Calculated properties

KRuO3 (R-3); PBE with spin-orbit coupling in second variation; GGA-PBE orbital moment μ_L of the atom with the largest local moment -0.024 μ_B